Within PBEsol, RbLiZnSe2 (I-4m2) is found to have a V/N of 24 Å³/atom.